Calculated properties

Calculations on a neutral lanthanum-site vacancy in La2MnAuN [P4/mmm] (30-atom host supercell) with r²SCAN+rVV10 yield a density of states within about 0.4 eV of the Fermi level of 0.588 states/eV per atom, a spin polarisation near the Fermi level of -2.86 %, a net spin moment of the cell of 21.83 μB and a largest spin moment on one atom of 3.447 μB.
With DFT (LDA), we obtain for a neutral In vacancy (6-fold site) in Pd2CuIn4 [R-3m] (28-atom cell) a density of states within about 0.4 eV of the Fermi level of 0.445 states/eV per atom.
Calculations on the neutral fluorine self-interstitial in SrRhF6 [R-3m] (24-atom host supercell) with TASK yield a density of states within about 0.4 eV of the Fermi level of 0.278 states/eV per atom, a spin polarisation near the Fermi level of -80.33 %, a net spin moment of the cell of 2 μB and a largest spin moment on one atom of 0.749 μB.
With r²SCAN+D3(BJ), we obtain for a bromine atom occupying a tellurium lattice site (3-fold site) in delta-Sb2Te (on 1 of 12 sublattice sites) a density of states within about 0.4 eV of the Fermi level of 0.288 states/eV per atom.